First-principles data

We ran HSE06 on interstitial hydrogen close to the interface of SiO₂ with the (112̄0) face of 4H-SiC (depth of 2.2 Å in amorphous SiO₂ from interface 1, 1 O neighbor(s) in charge state +1, 1 O neighbor(s) in charge state -1) (remark: one site in one model; one charge is only metastable; includes a wider rearrangement of the stack; the defect moves or rebonds away from this site; the H stays a proton, with its electrons on the stack's own atoms; its depth differs with its charge; this method missed its lab check; includes rebonding) and found that its fixed-geometry 0 → +1 level above the valence-band edge of 4H-SiC is 1.08 eV, its lattice relaxation energy following the vertical 0 → +1 transition is 2.71 eV and its offset ΔQ of the potential energy minima in the configuration coordinate diagram, +1/0 is 9.5 amu^½ Å.